Computed values

compound	space group	case	method	remark	result	measured
IrSi2	Fm-3m	-	LDA	-	density of electronic states g(E) within roughly 0.2 eV on either side of the Fermi level 0.329 states/eV per atom; ⟨vF⟩ 7.921 10⁵ m/s	-
Ti2Ta	Cmcm, orthorhombic	-	PBEsol	-	density of electronic states g(E) within roughly 0.2 eV on either side of the Fermi level 1.279 states/eV per atom	-
ZrAuAl	P63/mmc, hexagonal	uniaxial [11-20] strain of +1.5%	HSEsol	-	density of electronic states g(E) within roughly 0.2 eV on either side of the Fermi level 0.519 states/eV per atom; ΔE vs. the undeformed cell 3.048 meV atom⁻¹; uniaxial normal stress (compression negative) 2.939 GPa	-
HfRhNiZn	I-4m2, tetragonal	-	mBEEF	-	density of electronic states g(E) within roughly 0.2 eV on either side of the Fermi level 0.317 states/eV per atom; ⟨vF⟩ 6.186 10⁵ m/s	-
PtPd2	P-3m1, trigonal	-	HISS+SOC	-	density of electronic states g(E) within roughly 0.2 eV on either side of the Fermi level 0.932 states/eV per atom; ⟨vF⟩ 4.358 10⁵ m/s	-
Pd4Ag3	I4/mmm, tetragonal	using the Au4Ag3 cell parameters	r2SCAN+SOC	-	density of electronic states g(E) within roughly 0.2 eV on either side of the Fermi level 0.843 states/eV per atom	-
CrAsSiO	P4/nmm	-	r²SCAN	doubtful	density of electronic states g(E) within roughly 0.2 eV on either side of the Fermi level 0.183 states/eV per atom	-
Ta3NbMo2	P4/mmm	-	r²SCAN	-	density of electronic states g(E) within roughly 0.2 eV on either side of the Fermi level 0.935 states/eV per atom; intraband plasma frequency ωp (isotropic average) 6.937 eV; ab-plane unscreened plasma frequency 7.554 eV; Drude ħω_p (c-axis component) 5.500 eV; ρ0λ averaged over transport directions 6.502 10⁻¹⁶ Ω m²; basal-plane ρλ 5.435 10⁻¹⁶ Ω m²	-
Co3Pt	Pm-3m, cubic	-	MS-B86bl	-	density of electronic states g(E) within roughly 0.2 eV on either side of the Fermi level 0.695 states/eV per atom; ⟨vF⟩ 4.230 10⁵ m/s; spin polarization ratio near the Fermi energy -62.09 %; maximum local spin moment 1.992 Bohr magnetons	-
CaCu2Si	P63/mmc	-	r²SCAN	-	density of electronic states g(E) within roughly 0.2 eV on either side of the Fermi level 0.328 states/eV per atom	-
Ir2In2B	Immm, orthorhombic	under 4.5 GPa	HSE12	-	density of electronic states g(E) within roughly 0.2 eV on either side of the Fermi level 0.255 states/eV per atom	-
NbRu2	Fd-3m	-	r²SCAN	-	density of electronic states g(E) within roughly 0.2 eV on either side of the Fermi level 1.177 states/eV per atom	-
Hf2VIn	P4/mmm	-	r²SCAN	-	density of electronic states g(E) within roughly 0.2 eV on either side of the Fermi level 0.970 states/eV per atom; ⟨vF⟩ 3.034 10⁵ m/s; intraband plasma frequency ωp (isotropic average) 3.778 eV; ab-plane unscreened plasma frequency 4.254 eV; Drude ħω_p (c-axis component) 2.574 eV; ρ0λ averaged over transport directions 12.29 10⁻¹⁶ Ω m²	-
NiAu4Ag	P4/mmm, tetragonal	strained +3% in shear between [100] and [001]	r²SCAN	-	density of electronic states g(E) within roughly 0.2 eV on either side of the Fermi level 0.446 states/eV per atom; ΔE vs. the undeformed cell 2.038 meV atom⁻¹; shearing stress 1.398 GPa	-
Cu3AsSe4	P-43m, cubic	-	LDA	-	density of electronic states g(E) within roughly 0.2 eV on either side of the Fermi level 0.375 states/eV per atom; G_Hill 20.79 GPa; modulus of elasticity (Hill average) 57.37 GPa; elastic stiffness c11 98.90 GPa; elastic stiffness c12 69.90 GPa; elastic stiffness c44 26.47 GPa	Cu3AsSe4 (I-42m): shear modulus 25.2 GPa (298 K, ultrasound), Young's modulus 70 GPa (298 K)
Ti4CoAg	P4/mmm, tetragonal	-	LDA	-	density of electronic states g(E) within roughly 0.2 eV on either side of the Fermi level 0.749 states/eV per atom; maximum local spin moment 0.000 Bohr magnetons	-
YNiGa	P-6m2, hexagonal	-	LDA	-	density of electronic states g(E) within roughly 0.2 eV on either side of the Fermi level 0.782 states/eV per atom; ⟨vF⟩ 4.439 10⁵ m/s	-
WRuAl2	Amm2, orthorhombic	-	HSE06	-	density of electronic states g(E) within roughly 0.2 eV on either side of the Fermi level 0.546 states/eV per atom	-
Cu2Si	Fm-3m, cubic	using the Cu2Ge cell parameters	SCAN	-	density of electronic states g(E) within roughly 0.2 eV on either side of the Fermi level 0.372 states/eV per atom; ⟨vF⟩ 10.75 10⁵ m/s	-
SnGe7C2	I-4m2	+2% biaxial strain in the (100) plane, other dimensions held	r²SCAN	doubtful	density of electronic states g(E) within roughly 0.2 eV on either side of the Fermi level 0.149 states/eV per atom	-
Rh2Cu3	R-3m	-	r²SCAN	-	density of electronic states g(E) within roughly 0.2 eV on either side of the Fermi level 0.888 states/eV per atom; spin polarization ratio near the Fermi energy -67.26 %; maximum local spin moment 0.936 Bohr magnetons; intraband plasma frequency ωp (isotropic average) 5.085 eV; ab-plane unscreened plasma frequency 4.921 eV; Drude ħω_p (c-axis component) 5.399 eV	-
Cu6MgAl	P-6m2, hexagonal	using the Cu6ZnAl cell parameters	LDA	-	density of electronic states g(E) within roughly 0.2 eV on either side of the Fermi level 0.322 states/eV per atom	-
Pd5Ge	C2/m, monoclinic	-	BLYP	-	density of electronic states g(E) within roughly 0.2 eV on either side of the Fermi level 0.657 states/eV per atom	-
Cu3SbSe4	I-42m	-	r²SCAN	-	density of electronic states g(E) within roughly 0.2 eV on either side of the Fermi level 0.258 states/eV per atom	-
Ga3NPSb	P3m1, trigonal	under 6 GPa	HSE06	doubtful	density of electronic states g(E) within roughly 0.2 eV on either side of the Fermi level 0.078 states/eV per atom	-
NaSnS2	R-3m, rhombohedral	-	LDA	-	density of electronic states g(E) within roughly 0.2 eV on either side of the Fermi level 0.532 states/eV per atom; ⟨vF⟩ 3.579 10⁵ m/s	-
2H-NbS2	-	(0001) in-plane biaxial strain of -2.4%	HSE06+D3(BJ)	-	density of electronic states g(E) within roughly 0.2 eV on either side of the Fermi level 0.644 states/eV per atom; ΔE vs. the undeformed cell 18.05 meV atom⁻¹; ⟨σ∥⟩ (tension positive) -7.358 GPa	-
PtGaSi	P4/nmm	-	MS2	-	density of electronic states g(E) within roughly 0.2 eV on either side of the Fermi level 0.327 states/eV per atom	-
SrPdIn	C2/m, monoclinic	-	SG4	-	density of electronic states g(E) within roughly 0.2 eV on either side of the Fermi level 0.593 states/eV per atom	-
Ti3In	I4/mmm, tetragonal	-	r²SCAN	-	density of electronic states g(E) within roughly 0.2 eV on either side of the Fermi level 0.799 states/eV per atom; ⟨vF⟩ 2.712 10⁵ m/s; intraband plasma frequency ωp (isotropic average) 3.258 eV; ab-plane unscreened plasma frequency 3.728 eV; Drude ħω_p (c-axis component) 2.013 eV; ρ0λ averaged over transport directions 14.89 10⁻¹⁶ Ω m²	-
Zr3Co	Cmcm, orthorhombic	-	HSE06	-	density of electronic states g(E) within roughly 0.2 eV on either side of the Fermi level 0.876 states/eV per atom	-
K2NbRuO6	Fm-3m, cubic	-	PBEsol	-	density of electronic states g(E) within roughly 0.2 eV on either side of the Fermi level 0.516 states/eV per atom	-